Calculated properties

We ran LAK ΔSCF on r²SCAN geometries on a Ga atom (neighbours O at 1.82, 1.83 and 1.87 Å; H at 1.62 Å; nearest metal Ga at 3.05 Å; 1.62 Å from the defect) at an O vacancy holding one H (charge -1; as H on metal; the missing O was bonded to 1 In, 1 Ga and 1 Zn; nearest metals Ga at 1.8 Å, Zn at 1.9 Å, In at 2.6 Å, Ga at 2.8 Å and Ga at 3.4 Å) in low-density non-crystalline InGaZnO4 (mass density 5.53 g/cm³) (remark: not checked against measurements; a learned potential made the glass; metals trap two of the electrons, and in HSE06 such forms are almost never as stable as charge +1; without the cell's charged background, about 0.2 eV higher per unit of positive charge) and found that its core-level Ga 2p binding-energy shift (relative to its element's mean in the defect-free film) is 0.84 eV.
We ran PBEsol ΔSCF on r²SCAN geometries on Nb replacing Ga in monoclinic gallium oxide (charge +2, on the Ga site with 6 O at 1.94 to 2.07 Å, atom: Ga with 6 O at 1.91 to 2.16 Å, 3.1 Å from the defect) (remark: such values missed their lab check, which had only other elements) and found that its core-level Ga 2p binding-energy shift (relative to the same site in the perfect crystal) is 0.91 eV and its core-level Ga 2p binding-energy shift (relative to the mean over Ga's sites in the perfect crystal) is 0.85 eV.